crystal & system & theory & remark & result \\
\hline
aqueous conversion of [Ce(H2PO4)3(H2O)6] (tricapped trigonal prismatic, doublet, ligand bound by 3 phosphoryl O, protonated at phosphoryl O ×6) to [Ce(H2PO4)3(H2O)5] (square antiprismatic, doublet, ligand bound by 3 phosphoryl O, protonated at phosphoryl O ×6) & balanced by liquid water; ligand, in any protonation state: phosphate & r²SCAN-D4/SMD//B3LYP-D4 with no outer waters & not checked against measurements; Ce's f orbital was held fixed, which can move it by several kJ/mol & standard-state Gibbs free energy change (25 °C) 14.8 kJ/mol \\
a-SiO$_2$ (4.1 OH/nm²) & band of the Si-O stretch of OH bonded to Si (mixed with the bend of OH bonded to Si; motion of the slab's own bonds; the higher in wavenumber of 2 such; one mode per cell) at the reacting site after the step O-H* + SiH3(NiPr2) → O-SiH3* + HNiPr2, in-plane cell area of 1.5 nm² & PBEsol & not checked against measurements; one small patch, and a learned potential made the glass; the product may have lower forms & infrared intensity per cell for polarization perpendicular to the surface 1.4 km/mol \\
HfO$_2$:In (Pca2₁, 6.25% cation-site substitution, 1.56% of O sites vacant for charge balance) & film orientation (001), biaxial strain 0%, one Hf$_{30}$In$_2$O$_{63}$ SQS, switching path: uniform, via tetragonal & LDA & the same calculation in r2SCAN+rVV10 missed its lab check; real films switch at far lower fields & homogeneous-switching coercive field from the path's steepest slope, forward 15.5 MV/cm; intrinsic coercive field from the maximum slope of the switching path, backward 15.5 MV/cm \\
RuAl(110)/Pca2_1-Hf$_{0.5}$Zr$_{0.5}$O$_2$(001)/RuAl(110) heterostructure under short-circuit boundary conditions & thickness 8 cation planes, ordered alloy, CsCl-structured RuAl at the film's in-plane lattice, abrupt single-domain model, polarization from the cubic fluorite reference, 1/2 O per outermost cation added at the top interface, P pointing up, toward the top interface & PBEsol on r²SCAN+rVV10 geometries & not checked against measurements; includes any change in the interface's reconstruction & uncorrected change in energy on oxygen uptake by the stoichiometric interface, with O$_2$ at 0 K as reference -3.73 eV per O added \\
Si self-diffusion along the Σ11 (113)[1-10] symmetric tilt grain boundary in diamond-cubic Si & in the 0 charge state & r²SCAN & not checked against measurements & E$_m$^SIA along [1$\bar{1}$0] for Si 0.39 eV; E$_m$^SIA along [33$\bar{2}$] for Si 0.45 eV \\
an extra P atom in amorphous W50Si20N30 & relaxed from the largest voids, mean over sites & r²SCAN & not checked against measurements; a learned potential made the glass & E$_{sol}$ (ref. bulk P) 0.14 eV \\
a-InGaZnO$_4$ (6.9 OH/nm²) & band of the bend of OH bonded to Ga and W (mixed with the W-F stretch of F bonded to W; the lower in wavenumber of 2 such; one mode per cell) at the reacting site after the step O-H* + WF6 → O-WF5* + HF, in-plane cell area of 1.2 nm² & r²SCAN+rVV10 & not checked against measurements; one small patch, and a learned potential made the glass; the product may have lower forms & infrared intensity per cell for polarization perpendicular to the surface 41 km/mol \\
the reaction Ru(cymene)(chd)* → Ru(cyclo[CH2CHCHCHCHCH])(cymene)* + H* on Ru(10-15) precovered with 5.9 NH per nm² & 1.69 nm² cell, chd: 1,3-cyclohexadiene, cymene: p-cymene & rev-vdW-DF2 & this method missed its lab check on clean surfaces' barriers; the layer rearranges into a higher form than its reference, and a lower one may exist; the search may have missed a lower arrangement of the layer & TS energy vs. gas-phase reactant -2.10 eV; coverage-induced shift of the transition-state energy from its clean-surface value, both relative to the gas phase 3.48 eV \\
zircon (ZrSiO$_4$) & pair made of P incorporated on the Si sublattice and N incorporated on the O sublattice (PSi–NO), charge +1, spin 1/2, about Cs symmetry, nucleus: O with 1 Si at 1.63 Å and 2 Zr at 2.12 to 2.32 Å, 2.82 Å from the atom with the most spin, mean of 2 alike & DD-PBE0 on HSE06 geometries & the sign means little, as η is near 1 & C$_Q$(¹⁷O) -2.75 MHz \\
hydroxylated wurtzite ZnO(10$\bar{1}$0) with 3.0 terminal OH, 3.0 bridging OH and 3.0 H$_2$O per nm² & N atom (in C6H18N3Sn; bonded to 2 C and Sn; one of 2 alike) of the adsorbed product of the step O-H* + Sn(NMe2)4 → O-Sn(NMe2)3* + HNMe2, coverage 0.75 × 10¹⁴ cm⁻² & PBEsol ΔSCF on r²SCAN+rVV10 geometries & its lab check passed, but had no case like this; the product may have lower forms & BE(N 1s) relative to E$_{vac}$ of the surface prior to adsorption (single-line experimental calibration) 402.38 eV \\
4H-carborundum & pair made of a H interstitial and N incorporated on the C sublattice ($\mathrm{H_{i}}$–$\mathrm{N_{C}}$), minimum-energy configuration at every charge state & HSE06 & the pair may not be bound; not checked against measurements & E(0/+2) - E$_{VBM}$ 1.18 eV; pressure coefficient of ε(+2/0) − E$_V$ 0 meV/GPa; pressure dependence of the (+2/0) level depth below E$_C$, d(E$_C$ − E$_T$)/dP 2 meV/GPa \\
tetragonal-phase (P4mm) BaTiO$_3$ (001) capacitor with a SrO-ended SrRuO$_3$(001) lower electrode and an Al(001) upper electrode, shorted & film of 17 cation planes, TiO$_2$-terminated on both sides, cubic SrRuO$_3$ perovskite and fcc aluminum adopting the film's in-plane lattice, abrupt single-domain model, polarized away from the top interface & TASK on r²SCAN+rVV10 geometries & not checked against measurements; an electrode reconstructed; sensitive to spin; carriers spilled into the film in r2SCAN+rVV10, so barriers and fields reflect a pinned band edge, not the interface & internal electric field along the film normal (positive along the polarization) 1.4 MV/cm \\